First-principles data

Crystal & Space group & Case & Functional & Remark & Lowest principal value of the elastic dipole difference, saddle point minus orientation-averaged ground state (positive = expansive) [eV] & Intermediate principal value of the saddle-point elastic dipole tensor relative to the orientation-averaged ground state (positive = expansive) [eV] & Largest principal value of the saddle-point elastic dipole tensor relative to the orientationally averaged ground-state dipole tensor (positive for lattice expansion) [eV] \\
\hline
Rh & Fm-3m & Cr migration by the vacancy mechanism, path: the lowest for long-range travel, on Rh's site, paired with a vacancy of Rh & RPBE & the same calculation in PBEsol missed its lab check & 0.2 & 0.3 & 8.9 \\
wurtzite gallium nitride & - & diffusion of N-site O via N vacancies, path: the lowest for long-range travel within one plane, charge +2 & DFT (r2SCAN) & the pair may not be bound; a rival form or path lies close; not checked against measurements & -0.6 & 6.7 & 17.3 \\
ZB indium phosphide & - & interstitial Mg ($\mathrm{Mg_{i}}$) diffusion, path: the lowest for long-range travel, charge +2 & DFT-PBEsol & the same calculation in r2SCAN missed its lab check & -1.3 & 2.0 & 2.0 \\
sinoite (disilicon dinitride oxide) & - & interstitial As ($\mathrm{As_{i}}$) diffusion, path: the lowest for long-range travel along one line, charge -1 & hybrid DFT (HSE06) & a rival form or path lies close; not checked against measurements & -0.3 & 6.1 & 19.2 \\
α-Al2O3 & R-3c & Ga migration by the interstitial mechanism, path: the lowest for long-range travel, charge +3 & DFT (r2SCAN) & a rival form or path lies close; not checked against measurements & -6.1 & 7.0 & 29.8 \\
alpha-quartz SiO2 & P3221 & H migration by the interstitial mechanism, path: the lowest for long-range travel along one line, charge -1 & DFT-PBEsol & a rival form or path lies close; not checked against measurements & -2.0 & -1.4 & 1.2 \\
diamond cubic Si & Fd-3m & Ge migration by the interstitial mechanism, path: the lowest for long-range travel, charge 0 & DFT (r2SCAN) & a rival form or path lies close; this method missed its lab check & -3.6 & -0.5 & 7.7 \\
β-gallium oxide & C2/m & interstitial Zn ($\mathrm{Zn_{i}}$) diffusion, path: the lowest for long-range travel along one line, charge +2 & DFT-PBEsol & a rival form or path lies close; an unconfirmed saddle; not checked against measurements & -13.5 & -2.5 & 3.9 \\